According to rev-vdW-DF2, the elementary step HCOOH* → HCO* + OH* on the Rh(211) surface precovered by acetylacetonate (1.7 per nm²) (1.78 nm² cell, acac: acetylacetonate) (remark: this method missed its lab check on clean surfaces' barriers; the clean surface's cell may differ in width) has a transition-state energy relative to that on the clean surface, both referenced to the gas phase of -0.10 eV.
According to optB88-vdW//rev-vdW-DF2, the reaction Ru(PhEt)(chd)* + O* → Ru(chd)* + cyclo[C(CH2CH3)(O)CHCHCHCHCH]* on Ru(0001) precovered with 5.0 O per nm² (1.59 nm² cell, PhEt: ethylbenzene, chd: 1,3-cyclohexadiene) (remark: the same calculation in rev-vdW-DF2 missed its lab check on clean surfaces' barriers; the clean surface's value is doubtful; only an estimate, as no saddle converged; the clean surface's cell may differ in width) has a transition-state energy relative to that on the clean surface, both referenced to the gas phase of 0.81 eV.
At the rev-vdW-DF2 level, the surface reaction CH3CH(CH3)OH_ads → CH3C(CH3)OH_ads + H_ads on Mo(110) with 2.9 × 10¹⁴ cm⁻² of preadsorbed (CH3)3CN (1.75 nm² cell) (remark: this method missed its lab check on clean surfaces' barriers; the clean surface's cell may differ in width) shows a transition-state energy relative to that on the clean surface, both referenced to the gas phase of 0.99 eV.
According to optB88-vdW//rev-vdW-DF2, the reaction Ir(EtCp)(chd)* → Ir(cyclo[CH2CHCHCHCHCH])(EtCp)* + H* on Ir(211) precovered with 7.7 CO per nm² (1.82 nm² cell, chd: 1,3-cyclohexadiene) (remark: the same calculation in rev-vdW-DF2 missed its lab check on clean surfaces' barriers; the clean surface's value is doubtful) has a transition-state energy relative to that on the clean surface, both referenced to the gas phase of 2.96 eV.